Simulation summary

Crystal; System; Method; Outward z-displacement of MoBr₂ at time 21.74 fs [angstrom]; Outward z-displacement of MoBr₂ at time 43.38 fs [angstrom]; Outward z-displacement of MoBr₂ at time 67.98 fs [angstrom]; Outward z-displacement of MoBr₂ at time 95.99 fs [angstrom]; Outward z-displacement of MoBr₂ at time 130.53 fs [angstrom]; Outward z-displacement of MoBr₂ at time 178.53 fs [angstrom]
surface obtained by adding 7.2 Br atoms per nm² to bare Mo(110); recoil ejection of MoBr2 from the surface, 9.642 eV outward recoil normal to the surface applied to all of MoBr₂ including shared ligands, one trajectory, 10 Mo-Mo and 4 Br-Mo bonds to the surface, Mo 2.08 Å below the highest atom, A = 0.84 nm², T = 0 K; r2SCAN molecular dynamics; 0.570; 1.07; 1.57; 2.04; 2.52; 3.02